compound	symmetry	method	bulk modulus [GPa]
orthorhombic MgY4S2	Cmcm	r2SCAN+rVV10	63.8